Crystal, Symmetry, Theory, Elastic constant C11 [GPa], Elastic constant C12 [GPa], Elastic constant C13 [GPa], Elastic constant C22 [GPa], Elastic constant C23 [GPa], Elastic constant C33 [GPa]
C₅H₉LiO₂, "P2₁/c, no. 14", r2SCAN+rVV10, 24.0, 9.6, 10.5, 25.6, 8.3, 15.5